DFT results

Crystal; Symmetry; Functional; Remark; B/G; Longitudinal wave velocity [km s⁻¹]; Transverse acoustic velocity [km s⁻¹]; Average elastic wave velocity vm [km s⁻¹]; TD [K]; Theoretical minimum κL [W/m-K]
Sc6As2P3Se; C2/m; r²SCAN; metallic, and in good metals electrons carry most of the heat; 1.43; 6.71; 4.04; 4.46; 493; 1.1